DFT results

HSE predicts that ZnIn2S4 in P2_1 has a computed energy band gap of 2.3 eV. As measured, ZnIn2S4 (phase not stated) has a band gap of 2.99 eV (single crystal, 91 K).

GGA-PBE gives Be4TeO7 in F-43m a computed energy band gap of 1.3 eV.